DFT results

Task: estimate the r2SCAN+rVV10 result for RuO4 on the bare surface of amorphous InGaZnO4 (molecular adsorption, coverage 0.86 nm⁻²) (remark: one small patch, and a learned potential made the glass).
Answer: shortest bond from adsorbate Ru to surface O 2.09 Å, shortest bond from adsorbate O to surface Ga 2.25 Å, shortest bond from adsorbate O to surface In 2.23 Å, shortest bond from adsorbate O to surface Zn 2.03 Å and largest change in Ru-O bond length on adsorption 0.103 Å

Task: estimate the rev-vdW-DF2 result for Ru(acac)3 adsorbed on Ru(0001), with a quarter layer of O in hcp hollows (2×2) (molecular adsorption, coverage 0.57 nm⁻²) (remark: partly dissociated, with a bond stretched by over 18%).
Answer: shortest bond from adsorbate Ru to surface O 2.01 Å